{"compound": "GaNa₂KS₃", "space_group": "P2₁/c, No. 14", "method": "r2SCAN meta-GGA", "cell volume per atom [Å³/atom]": 24.4}
{"compound": "CuBSeS", "space_group": "Cc", "method": "HSE06 hybrid DFT", "computed band gap Eg [eV]": 2.37}
{"compound": "CrMn4Co10Ga5", "space_group": "R-3m", "method": "r2SCAN meta-GGA", "ρ [g/cm3]": 8.72, "signed distance to the hull of all other phases (positive above) [meV atom⁻¹]": 16, "cohesive energy (E_coh) [eV/atom]": 4.08, "DOS at the Fermi level [per eV per atom]": 0.50}
{"compound": "TiAl₄La₄SrO₁₅(001) surface", "space_group": "Pmma, No. 51", "method": "r2SCAN meta-GGA", "remark": "may be polar", "specific surface energy [J m-2]": 4.38}
{"compound": "TaIrO₄", "space_group": "I4₁md, No. 109", "method": "r2SCAN meta-GGA", "B0 [GPa]": 265}
{"compound": "zeta-Ta4C3", "space_group": "R-3m", "system": "(10-17) surface", "method": "r2SCAN meta-GGA", "specific surface energy [J m-2]": 2.16}
{"compound": "indium monosulfide", "space_group": "Pnnm, No. 58", "method": "r²SCAN, without spin-orbit coupling, averaged at 300 K, over all directions", "mean hole effective mass mh* [mₑ]": 0.62}
{"compound": "CuZr₂Ge₂", "space_group": "C2/m, No. 12", "method": "r2SCAN meta-GGA", "e-ph-limited resistivity at 300 K, minimised over current direction [μΩ cm]": 29.23}